Simulation summary

Within HISS, oxygen vacancy, amorphous InGaZnO$_{4}$, 270 K/ps cooling (realization no. 2 of the 168-atom cell, electron chemical potential at the CBM, atomic reference ½O$_{2}$) (remark: a learned potential made the glass; not checked against measurements) is found to have a formation energy E^f[X^q] of the lowest-energy site, q = 0 of 2.95 eV.